First-principles data

Calculations on Zr3Te4S2 [No. 156] with rev-vdW-DF2 yield a volume of 27.5 A^3/atom.

Calculations on Pd4As3Se5 [R3] with r²SCAN yield a volume of 19.6 A^3/atom.

With r²SCAN+U, we obtain for TiV3O9 [No. 12] a volume of 11.9 A^3/atom.

With r²SCAN, we obtain for Sc3Se4 [No. 65] a volume of 22.8 A^3/atom.